Calculated properties

| Crystal | Space group | Case | Functional | Remark | log10 of the vacancy concentration per host atom required to trap 50% of the H at 100 °C | log10 of the vacancy concentration per host atom required to trap 50% of the H at 400 °C | log10 of the vacancy concentration per host atom required to trap 50% of the H at 800 °C |
|---|---|---|---|---|---|---|---|
| Ti3SiC2 | P63/mmc | H trapped at a vacancy of C | r²SCAN+rVV10 on rescaled r²SCAN geometries | not checked against measurements | -17.5 | -9.7 | -6.1 |